Calculated properties

| Crystal | Symmetry | Case | Theory | VBM depth below vacuum [eV] |
|---|---|---|---|---|
| RhNbO4 | P2/c, monoclinic | (010) surface, 17.1 Å film | r²SCAN+D3(BJ) | 6.75 |
| MgCd4Se2Te3 | Cm, monoclinic | (010) surface, 6.7 Å film | DFT-HSE06 | 5.99 |
| Sr2PdO4 | Pbam, orthorhombic | (010) surface, 4.9 Å film | HISS+SOC | 5.19 |
| Rb2HfF6 | P-3m1, trigonal | (11-20) surface, 9.1 Å film | DFT-r2SCAN | 8.59 |
| Ga3NPSb | Cm, monoclinic | (010) surface, 7.5 Å film | DFT-PBEsol | 5.11 |
| ZnPS3 | - | cadmium-for-zinc substitution (Cd_Zn) in a sheet, 1 in 6 | HSEsol | 7.00 |
| In3Ga2As2Sb3 | R3m, rhombohedral | (11-20) surface, 6.6 Å film | DFT (LDA) | 4.89 |
| Sn3GeSi2 | Cm, monoclinic | (010) surface, 6.4 Å film, hydrogen-capped | DFT (LDA) | 4.66 |
| K2MoO2S2 | C2/c, monoclinic | (001) surface, 4.1 Å film | DFT-PBEsol | 5.73 |
| ScSeS | P-1, triclinic | (100) surface, 3.7 Å film | DFT-r2SCAN | 5.40 |
| CdPbAsP | Cc, monoclinic | (010) surface, 12.9 Å film | r²SCAN+rVV10 | 5.13 |
| BaSrMgAs2 | Cmc2_1, orthorhombic | (100) surface, 9.0 Å film | HLE16 | 3.92 |
| La5PAs4 | Immm, orthorhombic | (010) surface, 6.1 Å film | DFT-r2SCAN | 3.74 |
| Mg8SiSn3 | - | (111) film, about 12 Å thick | HLE16 | 3.85 |
| AuGaTe2 | Ibam, orthorhombic | free-standing 2D crystal, 1 layer | HSE06+D3(BJ) | 5.86 |
| CdHg2S3 | Imm2, orthorhombic | (100) surface, 4.1 Å film | WC | 5.71 |